DFT results

hexagonal Ru3Co3Al2 [P-6m2, hexagonal] by LDA => density of electronic states g(E) within roughly 0.2 eV on either side of the Fermi level 1.474 states/eV per atom, spin polarisation near the Fermi level -5.12 %, largest on-site spin moment 0.594 μ_B
ZrHf2TiS8 [C222], +3% uniaxial strain along [001] by PBE => cell volume per atom 23.3 A^3/atom
NaLaTi2O6 [P4/mmm], +0.8% uniaxial strain along [110] by PET-OMAD-S+D3(BJ) (machine-learned potential) => E_strained − E_unstrained 0.629 meV/atom, uniaxial tensile stress (negative in compression) 2.105 GPa
monoclinic NaHZr2O5 [Cm, monoclinic] by PBE+D3(BJ) => electron effective mass 1.33 m_e
trigonal CdZrCSe [P3m1, trigonal], lattice fixed to that of MgZrCSe by r2SCAN+SOC => calculated smallest valence-to-conduction band gap at the same k-point 1.208 eV
tetragonal Ba2CdSnH8 [P4mm, tetragonal] by PBE+D3 => density of electronic states g(E) within roughly 0.4 eV on either side of the Fermi level 0.074 states/eV per atom
B20 MnSi [P213] by PBE => density of electronic states g(E) within roughly 0.2 eV on either side of the Fermi level 0.618 states/eV per atom, spin polarisation near the Fermi level -47.75 %, largest on-site spin moment 1.009 μ_B; vs experimental value: ordered moment 0.4 μB (B20, for Mn, approximate, helical ordered state)
tetragonal La2AgZnSb4 [P-4m2, tetragonal], -2% equibiaxial strain in (001) by PBE => cell volume per atom 26.2 A^3/atom
zeta-Fe2N-type ditungsten carbide by PW91 => density of electronic states g(E) within roughly 0.4 eV on either side of the Fermi level 0.486 states/eV per atom
trigonal ReWS2Se2 [P3m1, trigonal], under 4.5 GPa by rev-vdW-DF2 => density of electronic states g(E) within roughly 0.2 eV on either side of the Fermi level 0.419 states/eV per atom
monoclinic Si2GeO6 [C2, monoclinic], -1% equibiaxial strain in (001) by PBE => calculated smallest valence-to-conduction band gap at the same k-point 4.717 eV
niobium disulfide, atomically thin sheet, lattice fixed to that of NbSe2 by PBEsol => work function 5.36 eV
hexagonal La5AgPb3 [P63/mcm, hexagonal], (10-10) in-plane biaxial strain of +2.4%, no out-of-plane cell relaxation by r²SCAN => mean nearest-neighbour (NN) spacing 3.336 Å, shortest La–neighbor distance in the first coordination shell 3.205 Å, longest La bond length in the first coordination shell 3.762 Å
monoclinic SnWO5 [Pm, monoclinic] by HSE06@PBE => calculated energy band gap 2.25 eV
gamma-CuI [F-43m] by optB88-vdW => calculated smallest valence-to-conduction band gap at the same k-point 1.110 eV; vs experimental value: band gap 2.95 eV (sphalerite, 298 K, direct)
orthorhombic lead hafnate [Pbam, orthorhombic], +0.5% strain applied along the [010] axis by PBE => electron effective mass 0.34 m_e
LiAsSe2 [C2/m] by PET-OMAD-S (machine-learned potential) => Hill shear modulus 16.60 GPa, Young's modulus E in the Hill approximation 41.62 GPa, energy per atom referenced to the Cc structure 4.58 meV/atom, Poisson's ratio νH in the Hill approximation 0.254, longitudinal acoustic velocity (polycrystalline average) 3.235 km s⁻¹, polycrystalline transverse sound velocity 1.858 km s⁻¹
stannite-type Cu2HgGeS4, +2.25% equibiaxial strain in (001) by r²SCAN => lattice parameter a 5.631 Å, unit-cell edge length c 10.18 Å, volumetric mass density 5.439 g cm⁻³, mean nearest-neighbour (NN) spacing 2.315 Å, shortest Hg–neighbor distance in the first coordination shell 2.594 Å, longest Hg bond length in the first coordination shell 2.594 Å; vs experimental value: unstrained Cu2HgGeS4 (low-temperature tetragonal, I-42m): density 5.5339 g/cm³ (calculated from X-ray cell); unstrained Cu2HgGeS4 (stannite, I-42m): a = 5.49, c = 10.55 Å (300 K)
trigonal HfMo5CN5 [P3m1, trigonal] by LDA (remark: doubtful: it includes the strain energy of another functional's geometry) => ΔHf -0.83 eV/atom
molybdenum ditelluride, atomically thin sheet, strained +3% along both in-plane axes by BLYP => work function 4.61 eV
MnSb2Se2Te2, atomically thin sheet by WC => IP 4.80 eV
orthorhombic ordered Sn0.75Si0.25O2 [Cmmm, orthorhombic], +1% strain applied along the [001] axis by PW91 => cell volume per atom 11.7 A^3/atom
tetragonal ordered In0.25Ga0.25Al0.5N [P-42m, tetragonal] by LDA => calculated energy band gap 1.98 eV
Heusler Ni2ZnGe by PET-OMat-S (machine-learned potential) => Hill shear modulus 33.55 GPa, Young's modulus E in the Hill approximation 93.48 GPa, elastic stiffness c11 161.8 GPa, elastic stiffness c12 138.3 GPa, elastic stiffness c44 65.32 GPa, Poisson's ratio νH in the Hill approximation 0.393